First-principles data

When the product complex of the gas-phase reaction Mo(N(CH3)2)4 + Si(NH2)4 → Mo(NHSi(NH2)3)(N(CH3)2)3 + HN(CH3)2 (singlet; second reactant: a molecular model of an amino group; surface modeled: silicon nitride) is calculated with PW6B95-D3(BJ)//ωB97X-D3(BJ) (remark: not checked against measurements), the H(298 K) − ΣH(free reactants, 298 K) is -28.7 kJ/mol.